Calculated properties

| Compound | Symmetry | Functional | Net moment [μB per atom] |
|---|---|---|---|
| intermetallic MnFe5Pt2 | Pmmm | BLYP | 2.25 |
| magnesium nickel oxide MgNi2O4 | Cmcm | PBEsol | 0.23 |